Calculated properties

| Formula | Symmetry | Functional | Absorption cross section per unit volume of a small sphere in water from 400 to 700 nm [μm²/μm³] | Absorption cross section per unit volume of a small sphere in water from 700 to 1350 nm [μm²/μm³] |
|---|---|---|---|---|
| Hg₂InLi₂ | P4/mbm, #127 | r2SCAN meta-GGA | 14 | 2.0 |
| ordered YTe₀.₇₅S₀.₂₅ | Cmmm, #65 | r2SCAN+rVV10 | 25 | 9.6 |
| CGaMoNb | P3̄m1, #164 | r2SCAN meta-GGA | 11 | 5.2 |
| La₃Ru₂Si₄ | C2/m, #12 | r2SCAN meta-GGA | 15 | 6.2 |
| CuInPd₄ | C2/m, #12 | r2SCAN meta-GGA | 22 | 5.3 |
| Se₄Ta₃ | P6₃/m, #176 | r2SCAN meta-GGA | 12 | 2.9 |
| BaBi₂OSc₂ | P4/mmm, #123 | r2SCAN+rVV10 | 11 | 5.6 |
| PrRe₂ | P6₃/mmc, #194 | r2SCAN meta-GGA | 12 | 3.2 |
| B₄Mo₃Nb | Amm2, #38 | r2SCAN meta-GGA | 15 | 4.5 |
| AuBiPt | F4̄3m, #216 | r2SCAN meta-GGA | 16 | 5.5 |
| NbIr3In2 | P4/mmm | r2SCAN meta-GGA | 15 | 5.2 |
| GaNiPdZn | P4mm, #99 | r2SCAN meta-GGA | 26 | 6.2 |
| CuO₃Ru | Im3̄, #204 | r2SCAN+U | 14 | 12 |
| In₄LaPt₂Sr | Amm2, #38 | r2SCAN meta-GGA | 16 | 6.1 |
| Al₃BaGa₂Sr₂ | P6₃/mmc, #194 | r2SCAN meta-GGA | 16 | 5.5 |
| CaS₃Sc₂ | P3̄m1, #164 | r2SCAN meta-GGA | 36 | 11 |